formula, space group, method, remark, enthalpy of mixing ΔH_mix from the Pm end members WMoS2Se2 and WHfS2Se2 [meV per atom]
W2HfMoS4Se4, "Pm, #6", DFT (LDA), doubtful: it includes the strain energy of another functional's geometry, -4.411